the reaction HCOOH* → COOH* + H* on Ir(111) precovered with 1.9 (EtCp) per nm², 1.61 nm² cell / r²SCAN+rVV10//rev-vdW-DF2 (remark: not checked against measurements) / reaction energy with each species adsorbed separately: -0.88 eV